[r2SCAN+U] CoCuFeNiO₄ (space group P2₁/c, No. 14): magnetization M = 0.00 μB/atom
[DFT (r2SCAN)] CaRuSb₂Te₆ (space group Pmc2₁, No. 26): formation energy = -0.48 eV atom⁻¹
[DFT (r2SCAN)] CaIn2TiO6 (space group Pc): volume = 12.1 Å³/atom
[DFT (r2SCAN)] lanthanum tantalum copper silicide (LaTaCuSi) (space group Amm2, No. 38): volume = 20.3 Å³/atom
[DFT (r2SCAN)] iron cobalt phosphide (FeCoP) (space group P6̄2m, No. 189) (remark: the magnetic order is undecided): maximum on-site magnetic moment = 2.24 Bohr magnetons, magnetization = 0.80 T, spin polarization ratio at the Fermi energy (absolute value) = 54 %, energetic preference for ferromagnetism over the lowest-lying alternative ordering = 4 meV per magnetic atom
[DFT (r2SCAN)] Zr2Fe (space group I4/mmm): mass density = 7.03 g/cm3, energy of cohesion = 5.33 eV atom⁻¹, density of states at the Fermi energy = 1.168 per eV per atom
[DFT (r2SCAN)] C₂Sr₅Te (space group P6̄m2, No. 187) (remark: the magnetic order is undecided): maximum on-site magnetic moment = 0.04 Bohr magnetons, magnetization = 0.03 T, spin polarization ratio at the Fermi energy (absolute value) = 48 %
[r2SCAN+rVV10] mercury cadmium selenide (Hg₂Cd₃Se₅) (space group C2, No. 5): mass density = 7.12 g/cm3, decomposition energy ΔE_d (compound minus competing phases) = 35 meV atom⁻¹, energy of cohesion = 2.40 eV atom⁻¹